Q: What does r2SCAN meta-GGA give for Sr8MgPt2 (space group C2/m, No. 12)?
A: The average volume per atom is 39.0 Å^3/atom.

Q: What does r2SCAN meta-GGA give for BaCaAg4In2 (space group R-3m)?
A: The PDOS(E_F) of barium 5d orbitals per eV per atom of Ba is 0.83, the PDOS(E_F) of calcium 3d orbitals per eV per atom of Ca is 0.40, the PDOS(E_F) of silver 4d orbitals per eV per atom of Ag is 0.070, the PDOS(E_F) of indium 5s orbitals per eV per atom of In is 0.045 and the PDOS(E_F) of indium 5p orbitals per eV per atom of In is 1.14.

Q: What does r2SCAN+rVV10 give for Ta3VMoSe10 (space group R3m, No. 160)?
A: The d_NN(V–Se) is 2.51 angstrom, the d_NN(Mo–Se) is 2.55 angstrom and the d_NN(Ta–Se) is 2.58 angstrom.

Q: What does HSE06 hybrid DFT give for CaAlTaO5 (space group P21/c, No. 14)?
A: The calculated E_gap is 5.58 eV.

Task: estimate the HSE06 hybrid DFT result for Ca2ScGaTe5 (space group Cmc21, No. 36).
Answer: calculated E_gap 1.29 eV

Q: What does r2SCAN+rVV10 give for C12H14I6N2 (space group P-1)?
A: The C45 is -0.4 GPa, the C46 is -0.8 GPa and the C56 is 2.9 GPa.

Task: estimate the r2SCAN meta-GGA result for Sc2Co4GaGe3 (space group P-4m2, No. 115) (remark: metallic, and in good metals electrons carry most of the heat).
Answer: bulk/shear modulus ratio 3.84, v_l 5.16 km s⁻¹, transverse acoustic velocity 2.27 km s⁻¹, mean sound velocity v_m 2.56 km s⁻¹, Debye temperature θ_D 312 K and κ_min 0.90 W/m-K

Q: What does r2SCAN meta-GGA give for GdAcV2O8 (space group I-4m2, No. 119)?
A: The magnetization is 0.45 T.

Q: What does r2SCAN meta-GGA give for La6InSb (space group P4/mmm, No. 123)?
A: The ratio of absorption cross-section to particle volume for a small sphere suspended in water at wavelengths of 400 to 700 nm is 21 μm²/μm³ and the ratio of absorption cross-section to particle volume for a small sphere suspended in water at wavelengths of 700 to 1350 nm is 3.7 μm²/μm³.

Task: estimate the r2SCAN+rVV10 shifted to the HSE06 gap result for CdPuCl6 (space group C2/m, No. 12).
Answer: n_b(589 nm) 1.88, RI at 589 nm (53° from the c axis) 1.99 and 589 nm refractive index along an indicatrix axis inclined at 36° to a 2.04

Q: What does r2SCAN meta-GGA give for Y3Co8 (space group Im-3m, No. 229)?
A: The density of states at the Fermi level is 0.51 per eV per atom.

Q: What does r2SCAN meta-GGA give for Ta3SiC (space group Cmcm, No. 63)?
A: The interband imaginary permittivity ε″ at 0.5 eV is 50, the interband imaginary permittivity ε″ at 0.75 eV is 43, the interband imaginary permittivity ε″ at 1 eV is 39, the interband imaginary permittivity ε″ at 1.25 eV is 37, the interband imaginary permittivity ε″ at 1.5 eV is 29 and the interband imaginary permittivity ε″ at 2 eV is 20.

Task: estimate the r2SCAN meta-GGA result for Ta2NiGe (space group P-1, No. 2).
Answer: Ta 5d orbital occupancy per atom 4.1, DOS-weighted average of E − E_F over occupied Ta 5d states -2.50 eV, Ni 3d orbital occupancy per atom 8.7, DOS-weighted average of E − E_F over occupied Ni 3d states -2.70 eV, Ge 4s orbital occupancy per atom 1.3 and DOS-weighted average of E − E_F over occupied Ge 4s states -9.77 eV

Q: What does r2SCAN meta-GGA give for Ba3In9Sn2 (space group Immm)?
A: The ρλ product along the least favorable axis is 26.5 ×10⁻¹⁶ Ω m².

Task: estimate the r2SCAN meta-GGA result for LiNpRh2 (space group P4/mmm, No. 123).
Answer: ρλ product along the least favorable axis 22.7 ×10⁻¹⁶ Ω m²

Task: estimate the r2SCAN meta-GGA result for TbVB4 (space group Pbam, No. 55).
Answer: ρλ product along the least favorable axis 67.0 ×10⁻¹⁶ Ω m²

Q: What does r2SCAN meta-GGA give for Cs2Ba2(CO3)3 (space group I213, No. 199)?
A: The magnitude of the Ba quadrupole coupling constant is 55.1 MHz, the highest Ba NQR frequency is 27.6 MHz, the electric field gradient V_zz at C is 2.98 ×10²¹ V/m² and the η_Q(C) is 0.03.

Q: What does r2SCAN+rVV10 give for TlScGeBr6 (space group P312, No. 149)?
A: The electric field gradient V_zz at Ge is -0.096 ×10²¹ V/m², the η_Q(Ge) is 0.00, the magnitude of the Ge quadrupole coupling constant is 0.453 MHz, the highest Ge NQR frequency is 0.076 MHz, the electric field gradient V_zz at Br is -15.0 ×10²¹ V/m² and the η_Q(Br) is 0.32.

Q: What does r2SCAN+rVV10 give for the Mössbauer signal from 121Sb nuclei in Ce3Au2Sb3 (space group P63/mmc, No. 194)?
A: The mean isomer shift δ with respect to InSb is 1.18 mm/s.

Task: estimate the r2SCAN+rVV10 result for C8H8Br4 (space group P21/c, No. 14).
Answer: ΔE_hull 183 meV/atom, crystal binding energy relative to isolated atoms 4.30 eV/atom and crystallographic density D_x 2.73 g/cm^3

Q: What does r2SCAN meta-GGA give for Ba2ZnSn2 (space group C2/m, No. 12)?
A: The reflectance at 450 nm is 44 %, the reflectance at 550 nm is 46 %, the reflectance at 633 nm is 45 % and the reflectance at 650 nm is 45 %.

Q: What does r2SCAN meta-GGA give for YScPt4In2 (space group P-6m2, No. 187)?
A: The nearest-neighbour Pt–Pt distance is 2.71 angstrom, the d_NN(Pt–In) is 2.72 angstrom, the d_NN(Sc–Pt) is 2.94 angstrom and the d_NN(Y–Pt) is 2.98 angstrom.

Task: estimate the r2SCAN meta-GGA result for the Mössbauer signal from 193Ir nuclei in WIr2Pt4 (space group C2/m, No. 12).
Answer: Ir isomer shift relative to Ir metal -0.05 mm/s

Task: estimate the r2SCAN meta-GGA result for ScMgSn2 (space group I4/mmm, No. 139).
Answer: interband imaginary permittivity ε″ at 0.5 eV 68, interband imaginary permittivity ε″ at 0.75 eV 55, interband imaginary permittivity ε″ at 1 eV 26, interband imaginary permittivity ε″ at 1.25 eV 26, interband imaginary permittivity ε″ at 1.5 eV 29 and interband imaginary permittivity ε″ at 2 eV 31

Task: estimate the r2SCAN meta-GGA result for NbNiIr (space group P63/mmc, No. 194).
Answer: free-carrier plasma energy without interband screening 2.78 eV, lowest principal unscreened plasma frequency 2.49 eV, lowest-energy plasmon 10.47 eV, absorptance averaged over the solar spectrum in the opaque limit 43 %, daylight transmittance of a 10 nm film 15 % and hyperbolic spectral bandwidth Δ(ħω) 0.00 eV

Q: What does HSE06 hybrid DFT give for Ca2Te2O7 (space group Cm, No. 8)?
A: The calculated smallest direct gap is 4.61 eV, the calculated band gap including spin-orbit coupling is 4.36 eV and the calculated minimum direct band gap with spin-orbit coupling is 4.61 eV.

Q: What does r2SCAN meta-GGA give for YbAm2NbO6 (space group P21/c, No. 14)?
A: The formation energy is -3.21 eV/atom.

Q: What does HSE06 hybrid DFT give for TlH2PO4 (space group P21/c, No. 14)?
A: The calculated smallest direct gap is 5.56 eV, the calculated band gap including spin-orbit coupling is 5.28 eV and the calculated minimum direct band gap with spin-orbit coupling is 5.32 eV.

Task: estimate the r2SCAN meta-GGA result for PuRu2Si2 (space group I4/mmm).
Answer: abs(m_spin) on Pu (SOC) 4.59 μ_B

Task: estimate the r2SCAN meta-GGA result for CrCo4Al5 (space group P4/mmm, No. 123) (remark: metallic, and in good metals electrons carry most of the heat).
Answer: bulk/shear modulus ratio 1.35, v_l 7.15 km s⁻¹, transverse acoustic velocity 4.36 km s⁻¹, mean sound velocity v_m 4.82 km s⁻¹, Debye temperature θ_D 626 K and κ_min 1.7 W/m-K

Q: What does r2SCAN+U give for Cu2Fe3Ti(PO4)6 (space group P1, No. 1)?
A: The magnetization is 0.12 T and the spin polarization of the density of states at the Fermi level is -10 %.

Q: What does r2SCAN meta-GGA give for NiCuSb4 (space group P21/c, No. 14)?
A: The mean atoms-in-molecules (AIM) basin volume for Ni is 14.1 Å^3, the mean atoms-in-molecules (AIM) basin volume for Cu is 14.8 Å^3 and the mean atoms-in-molecules (AIM) basin volume for Sb is 24.9 Å^3.